{"compound": "Sr2ScPO6", "space_group": "Fm-3m", "method": "r²SCAN", "static dielectric constant": 21.4}
{"compound": "Na2ZnCl4", "space_group": "Cmmm", "method": "PBEsol", "static dielectric constant": 6.9}
{"compound": "ordered In0.25Ga0.5Al0.25As", "space_group": "Cm", "system": "keeping the InGa2AlP4 lattice", "method": "r²SCAN", "static dielectric constant": 11.5}
{"compound": "Ca6SnS8", "space_group": "Fm-3m", "method": "PBEsol", "remark": "doubtful", "static dielectric constant": 11.3}
{"compound": "FrAuSe", "space_group": "Cmcm", "system": "keeping the FrAuS lattice", "method": "r2SCAN+D3(BJ)-ATM", "static dielectric constant": 6.9}
{"compound": "Ba3BPO3", "space_group": "P63/mmc", "method": "PBEsol", "static dielectric constant": 16.2}
{"compound": "ZrO2", "space_group": "Pca21", "system": "+0.5% biaxial strain in the (010) plane", "method": "PBEsol", "static dielectric constant": 26.7, "expt.": "ZrO2 (phase not stated): static permittivity = 25 (gate dielectric)"}
{"compound": "Y2SiMoO8", "space_group": "I-4", "system": "(001) biaxial strain, ε = -1.2%", "method": "PBEsol", "static dielectric constant": 17.5}
{"compound": "CsBaF3", "space_group": "R3c", "method": "PBEsol", "static dielectric constant": 9.3}
{"compound": "ordered Y2NBr0.5Cl2.5", "space_group": "Cm", "method": "PBEsol", "static dielectric constant": 8.6}
{"compound": "SrMg2H6", "space_group": "P4/mmm", "method": "r²SCAN", "static dielectric constant": 8.9}
{"compound": "Na3WO3F3", "space_group": "R3", "system": "+2.4% uniaxial strain along [0001]", "method": "r²SCAN", "static dielectric constant": 5.9}
{"compound": "LiCaCl3", "space_group": "R3c", "method": "PBEsol", "static dielectric constant": 8.4}
{"compound": "ZnGaPS", "space_group": "R3m", "method": "r²SCAN", "static dielectric constant": 10.1}
{"compound": "Ag2SrSnCl6", "space_group": "R3", "method": "PBEsol", "static dielectric constant": 12.5}
{"compound": "YAlO3", "space_group": "Pnma", "system": "uniaxial ε_[100] = +2.4%, ε_⊥ = 0", "method": "r2SCAN+D3(BJ)", "static dielectric constant": 17.0, "expt.": "unstrained YAlO3 (Pnma): static permittivity = 15.7 (at 10 GHz)"}